Computed values

gas-phase protolysis Cu(acac)2 + N2H4 → Cu(NH2NH)(acac) + Hacac, Hacac: acetylacetone (enol), acac: acetylacetonate
functional: transition-state theory with Eckart tunneling on PW6B95-D3(BJ)//ωB97X-D3(BJ)
remark: the same calculation in ωB97M-V missed its lab check on rates
log10(k_∞/cm³ molecule⁻¹ s⁻¹) at 100 °C: -22.1
log10(k_∞/cm³ molecule⁻¹ s⁻¹) at 200 °C: -20.4
log10(k_∞/cm³ molecule⁻¹ s⁻¹) at 300 °C: -19.2
log10(k_∞/cm³ molecule⁻¹ s⁻¹) at 400 °C: -18.4

gas-phase proton-transfer reaction SiH₂Cl₂ + (CH₃)₃CNH₂ → SiH₂ClNHC(CH₃)₃ + HCl
functional: transition-state theory with Eckart tunneling on r2SCAN-D4//ωB97X-D3(BJ)
remark: the same calculation in ωB97M-V missed its lab check on rates
log10(k_∞/cm³ molecule⁻¹ s⁻¹) at 100 °C: -16.2
log10(k_∞/cm³ molecule⁻¹ s⁻¹) at 200 °C: -16.0
log10(k_∞/cm³ molecule⁻¹ s⁻¹) at 300 °C: -15.8
log10(k_∞/cm³ molecule⁻¹ s⁻¹) at 400 °C: -15.7

the gas-phase silylation IrH(CO)4 + SiH4 → Ir(SiH3)(CO)4 + H2
functional: transition-state theory with Eckart tunneling on CCSD(T)//ωB97X-D3(BJ)
remark: not checked against measurements; its basis overbinds saddles with such heavy atoms, so the barrier is probably too low
log10(k_∞/cm³ molecule⁻¹ s⁻¹) at 100 °C: -46.9
log10(k_∞/cm³ molecule⁻¹ s⁻¹) at 200 °C: -39.9
log10(k_∞/cm³ molecule⁻¹ s⁻¹) at 300 °C: -35.2
log10(k_∞/cm³ molecule⁻¹ s⁻¹) at 400 °C: -31.9

the gas-phase reaction TiCl4 + Si(CH3)(OSiH3)3 → Ti(CH3)Cl3 + SiCl(OSiH3)3, second reactant: a molecular model of a methyl; surface modeled: a low-k organosilicate
functional: transition-state theory with Eckart tunneling on PW6B95-D3(BJ)//ωB97X-D3(BJ)
remark: not checked against measurements; another of the model's groups binds in the highest saddle, which may lie too low
log10(k_∞/cm³ molecule⁻¹ s⁻¹) at 100 °C: -37.7
log10(k_∞/cm³ molecule⁻¹ s⁻¹) at 200 °C: -33.3
log10(k_∞/cm³ molecule⁻¹ s⁻¹) at 300 °C: -30.3
log10(k_∞/cm³ molecule⁻¹ s⁻¹) at 400 °C: -28.2